DFT results

| Crystal | Symmetry | Case | Method | Remark | Result |
|---|---|---|---|---|---|
| Ti2Ir | No. 139 | - | r2SCAN+SOC | - | electronic DOS in a window of about ±0.2 eV centered on the Fermi energy 0.396 states/eV per atom; avg. Fermi velocity v_F 4.617 10⁵ m/s |
| Ge3Si3C2 | Cm | - | PBEsol | - | electronic DOS in a window of about ±0.2 eV centered on the Fermi energy 0.115 states/eV per atom |
| Ru2ZnAl3 | Cmmm | - | vdW-DF3-opt1 | - | electronic DOS in a window of about ±0.2 eV centered on the Fermi energy 0.359 states/eV per atom |
| γ′-TaCo3 | - | +0.75% isotropic strain within the (001) plane | PBEsol | - | electronic DOS in a window of about ±0.2 eV centered on the Fermi energy 0.990 states/eV per atom; avg. Fermi velocity v_F 2.521 10⁵ m/s; E_strained − E_unstrained 1.693 meV atom⁻¹; mean in-plane stress σ_∥ (positive = tensile) 3.031 GPa |
| Pb4CGe3 | P-4m2 | - | vdW-DF3-opt2 | - | electronic DOS in a window of about ±0.2 eV centered on the Fermi energy 0.258 states/eV per atom |
| Ba2CuAgC | No. 123 | - | LDA | - | electronic DOS in a window of about ±0.2 eV centered on the Fermi energy 0.430 states/eV per atom |
| TiPdGe | P-62m | +3.6% biaxial strain in the (0001) plane | LDA | - | electronic DOS in a window of about ±0.2 eV centered on the Fermi energy 0.442 states/eV per atom; E_strained − E_unstrained 17.61 meV atom⁻¹; mean in-plane stress σ_∥ (positive = tensile) 4.841 GPa |
| V2RhC | No. 166 | - | HSE06 | - | electronic DOS in a window of about ±0.2 eV centered on the Fermi energy 0.573 states/eV per atom; avg. Fermi velocity v_F 4.146 10⁵ m/s |
| Ag3Si2 | No. 166 | cell parameters taken from Cu3Si2 | HSE06 | - | electronic DOS in a window of about ±0.2 eV centered on the Fermi energy 0.202 states/eV per atom |
| TaNbSi3C5 | No. 156 | pressurized to 3 GPa | PBEsol | doubtful: the average over energy may be far from the value at the Fermi level itself, and can even change the other way | electronic DOS in a window of about ±0.2 eV centered on the Fermi energy 0.354 states/eV per atom |
| Ti2InN | No. 160 | cell parameters taken from Hf2InN | LAK | - | electronic DOS in a window of about ±0.2 eV centered on the Fermi energy 0.603 states/eV per atom; avg. Fermi velocity v_F 2.903 10⁵ m/s |
| YScPdCu | No. 216 | - | WC | - | electronic DOS in a window of about ±0.2 eV centered on the Fermi energy 0.735 states/eV per atom; avg. Fermi velocity v_F 4.825 10⁵ m/s |
| Ti2Sn | No. 194 | -3% isotropic strain within the (0001) plane | r2SCAN-L | - | electronic DOS in a window of about ±0.2 eV centered on the Fermi energy 0.549 states/eV per atom; E_strained − E_unstrained 35.12 meV atom⁻¹; mean in-plane stress σ_∥ (positive = tensile) -10.56 GPa |
| V2Os | No. 164 | - | HISS+SOC | - | electronic DOS in a window of about ±0.2 eV centered on the Fermi energy 0.277 states/eV per atom |
| LaAg2Al2 | No. 139 | pressurized to 6 GPa | HSE06 | - | electronic DOS in a window of about ±0.2 eV centered on the Fermi energy 0.426 states/eV per atom |
| MoNi | No. 51 | cell parameters taken from MoIr | HSEsol | - | electronic DOS in a window of about ±0.2 eV centered on the Fermi energy 0.657 states/eV per atom; avg. Fermi velocity v_F 4.001 10⁵ m/s |
| GeP | I4mm | on the lattice of SnP | SCAN | - | electronic DOS in a window of about ±0.2 eV centered on the Fermi energy 0.300 states/eV per atom; avg. Fermi velocity v_F 11.32 10⁵ m/s |
| Ta2VC2Si | No. 107 | - | MS0 | - | electronic DOS in a window of about ±0.2 eV centered on the Fermi energy 0.338 states/eV per atom |
| AuPd | No. 59 | cell parameters taken from AuCu | HSE06 | doubtful: it relaxed to a cell whose proportions differ from the given one's by over 8% | electronic DOS in a window of about ±0.2 eV centered on the Fermi energy 0.365 states/eV per atom; avg. Fermi velocity v_F 7.008 10⁵ m/s |
| CrB-type NbB | - | +0.8% isotropic strain within the (001) plane | OFR2 | - | electronic DOS in a window of about ±0.2 eV centered on the Fermi energy 0.239 states/eV per atom; avg. Fermi velocity v_F 5.916 10⁵ m/s; E_strained − E_unstrained 2.464 meV atom⁻¹; mean in-plane stress σ_∥ (positive = tensile) 4.522 GPa |
| Ti4CuZn | P4/mmm | - | HSE06 | - | electronic DOS in a window of about ±0.2 eV centered on the Fermi energy 0.473 states/eV per atom; G_H 74.30 GPa; polycrystalline Young's modulus (Hill) 186.7 GPa; elastic stiffness constant C11 224.3 GPa; elastic stiffness constant C12 51.63 GPa; elastic stiffness constant C13 108.0 GPa |
| Ag2Zn5Al | I4/mmm | - | PBEsol | - | electronic DOS in a window of about ±0.2 eV centered on the Fermi energy 0.315 states/eV per atom |
| Zr3TiP2Te4 | No. 6 | cell parameters taken from Zr3TiP2Se4 | rev-vdW-DF2 | - | electronic DOS in a window of about ±0.2 eV centered on the Fermi energy 0.439 states/eV per atom |
| ZrS2 | No. 186 | cell parameters taken from VS2 | HSE06 | - | electronic DOS in a window of about ±0.2 eV centered on the Fermi energy 0.207 states/eV per atom |
| Co4Al3Ge | No. 123 | (001) biaxial strain, ε_∥ = -3%, ε_⊥ = 0 | optB86b-vdW | - | electronic DOS in a window of about ±0.2 eV centered on the Fermi energy 0.491 states/eV per atom; spin polarization ratio near the Fermi energy 11.70 %; maximum local spin moment 0.484 Bohr magnetons |
| TaNb2HfC4 | No. 156 | - | HSE06 | - | electronic DOS in a window of about ±0.2 eV centered on the Fermi energy 0.405 states/eV per atom |
| HfPt2Se3Te3 | No. 156 | - | HSE12+SOC | - | electronic DOS in a window of about ±0.2 eV centered on the Fermi energy 0.101 states/eV per atom |
| In2GaAsBi2 | No. 44 | cell parameters taken from In2GaAsSb2 | r2SCAN | - | electronic DOS in a window of about ±0.2 eV centered on the Fermi energy 0.050 states/eV per atom |
| Co2NiAl | No. 123 | -3% uniaxial deformation along [110], cell otherwise fixed | PBEsol | - | electronic DOS in a window of about ±0.2 eV centered on the Fermi energy 1.166 states/eV per atom; avg. Fermi velocity v_F 1.942 10⁵ m/s; spin polarization ratio near the Fermi energy -67.43 %; maximum local spin moment 1.257 Bohr magnetons; E_strained − E_unstrained 11.66 meV atom⁻¹; uniaxial normal stress (compression negative) -11.84 GPa |
| In2Se | No. 164 | - | r2SCAN | - | electronic DOS in a window of about ±0.2 eV centered on the Fermi energy 0.288 states/eV per atom; avg. Fermi velocity v_F 8.481 10⁵ m/s |
| AuCu3Hg4 | P4/mmm | on the lattice of AuCu3Zn4 | WC | - | electronic DOS in a window of about ±0.2 eV centered on the Fermi energy 0.219 states/eV per atom |
| Na2AgAuTe2 | P-6m2 | - | r2SCAN | - | electronic DOS in a window of about ±0.2 eV centered on the Fermi energy 0.026 states/eV per atom |